Simulation summary

Ge2SbAuTe5(11-20) slab (space group P3m1, no. 156), t_film = 6.5 Å
functional: PBE
surface energy: 0.23 J/m2

FeTi2S4 (space group C2/m), (001) surface, 10.1 Å film
functional: PBEsol
surface energy: 1.71 J/m2

W2VN3(010) slab (space group Amm2, no. 38), t_film = 8.5 Å
functional: PBE
surface energy: 2.07 J/m2

beta-Ge3N4 (space group P63/m), (0001) surface, 6.1 Å film
functional: PET-OMAD-S (machine-learned potential)
surface energy: 2.03 J/m2

stishovite (SiO2) (space group P42/mnm), (110) surface, 5.9 Å film
functional: PBEsol
surface energy: 1.04 J/m2
expt.: SiO2 (phase not stated): mean surface energy 0.3 J/m²

Pd3Fe(110) slab (space group Pmmm, no. 47), t_film = 6.7 Å
functional: MEAM (force field)
surface energy: 1.65 J/m2

CoPtSi4 (space group R-3m), (11-20) surface, 5.8 Å film
functional: PBE
surface energy: 1.37 J/m2

In2O3(100) slab (space group C2/m, no. 12), t_film = 6.4 Å
functional: MACE-MPA-0 (machine-learned potential)
surface energy: 0.50 J/m2

Ga2NAs(11-20) slab (space group P3m1, no. 156), t_film = 5.4 Å
functional: LDA
remark: doubtful: it includes the strain energy of another functional's geometry
surface energy: 0.66 J/m2

ZrTiVN3 (space group P3m1), (11-20) surface, 9.1 Å film
functional: PBE
remark: doubtful: it includes the strain energy of another functional's geometry
surface energy: 2.15 J/m2

Ti3Zn2O8(0001) slab (space group R-3m, no. 166), t_film = 9.4 Å
functional: rigid-ion Morse (force field)
surface energy: 0.69 J/m2

Cr(111) slab (space group Im-3m, no. 229), t_film = 8.9 Å
functional: r2SCAN+rVV10
remark: doubtful: it includes the strain energy of another functional's geometry
surface energy: 4.05 J/m2
expt.: Cr (Im-3m): mean surface energy 2.3 J/m² (solid at melting point)